First-principles data

* tetragonal AlPd5Zn2 (space group I4/mmm), (100)-oriented surface, 10.0 Å film: BEEF-vdW (remark: doubtful: it includes the strain energy of another functional's geometry) surface energy 1.30 J/m2